Simulation summary

| Formula | Case | Functional | Remark | Result |
|---|---|---|---|---|
| gaseous HCOOMe | name: methyl formate | r2SCAN-D4//ωB97X-D3(BJ) | - | IE_ad 10.50 eV |
| gaseous ZrCl3(NMe3) | name: trichloro(trimethylamine)zirconium | ωB97M-V//ωB97X-D3(BJ) | not checked against measurements | IE_ad 5.84 eV |
| gaseous TaCl5(SMe2) | name: pentachloro(dimethyl sulfide)tantalum | PBE0-D3(BJ)//ωB97X-D3(BJ) | not checked against measurements; DFT may falsely share the charge between the ion's pieces | adiabatic IP (cation fragments into a weakly bound complex) 8.76 eV |
| gaseous AlMe2(NHtBu) | name: (tert-butylamido)dimethylaluminium | B2GP-PLYP-D3(BJ)//ωB97X-D3(BJ) | not checked against measurements | IE_ad 7.95 eV |